Calculated properties

PBEsol predicts that the orthorhombic ordered Mo0.5W0.5Si2 (100) surface (Cmmm) (9.0 Å film) has an E_vac − EF of 4.37 eV.
r²SCAN predicts that a neutral N vacancy in Ti3CN2 (P-3m1) (24-atom cell) has a mean outward NN displacement Δr around the defect of 0.063 Å and a largest displacement of a host atom of 0.068 Å.